compound, symmetry, functional, mean density of states in a window of roughly ±0.4 eV centred on EF [states/eV per atom]
trigonal Ag3Au2Mg4, No. 164, HSE, 0.239